Calculated properties

1. MnCd₂ in P4/mmm, #123: PET-OMat-S (machine-learned potential) (remark: not the ground state; without LO-TO splitting) ω_max(Γ) 206 1/cm
2. BaCaHf₂O₆ in Pmm2, #25: SevenNet-l3i5 (machine-learned potential) ΔHf -3.33 eV atom⁻¹
3. In₃Ga₃NP₄As in P1, #1, biaxially strained by +1.5% in the (010) plane, cell otherwise fixed: DFT-HSE06 theoretical min. direct gap 0.859 eV, elastic strain energy 5.804 meV per atom, average in-plane stress (tensile positive) 2.805 GPa
4. NbFeIr₂ in P4/mmm, #123: DFT-r2SCAN net magnetization 0.63 μB/atom
5. SiSe₂ in I4/mcm, #140: PBEsol+D3(BJ)+SOC harmonic mean of the directional hole effective masses 1.855 m₀
6. Cu6MgGe in P4/mmm: DFT-PBEsol average volume per atom 12.5 Å3/atom
7. VRu₈ in I4/mmm, #139: DFT-r2SCAN mass density 11.71 g/cc, average distance from each atom to its closest neighbor 2.661 Å, lattice parameter a 8.041 Å, c-axis length 3.768 Å, mean Ru-site bond distance (CN = 12) 2.674 Å
8. AgSn in R3̄m, #166: PET-MAD-S 1.6 (machine-learned potential) energy relative to the CsCl-type phase -75.15 meV per atom
9. B₅AlSb₃As₃ in P3m1, #156: MACE-MPA-0 (machine-learned potential) average volume per atom 17.3 Å3/atom
10. W₃As₄ in I4/mmm, #139: MN12-L density of states within about 0.2 eV of the Fermi energy 0.530 states/eV per atom
11. NbRu2Co in Pmm2: r2SCAN+rVV10 density of states within about 0.2 eV of the Fermi energy 1.020 states/eV per atom
12. Ru₂CoAl₃ in P4/mmm, #123: DFT-r2SCAN average volume per atom 12.7 Å3/atom